r2SCAN+rVV10 run on LaBi₂Te₂F₂ [R3̄m] finished: ρ = 7.48 g/cm³, ΔE vs. competing phases = 32 meV/atom, E_coh per atom = 4.34 eV per atom
r2SCAN run on double perovskite Pb₂ScSbO₆ finished: ρ = 8.44 g/cm³, ΔE vs. competing phases = 36 meV/atom, E_coh per atom = 4.97 eV per atom